Task: estimate the PBE+U result for an anatase TiO2(110) slab (film 8.0 angstroms in thickness) (remark: doubtful: it includes the strain energy of another functional's geometry).
Answer: E_surf 1.35 J m⁻²
Measurements on TiO2 (anatase, I41/amd) find a mean surface energy of 0.74 J/m² (anhydrous surface).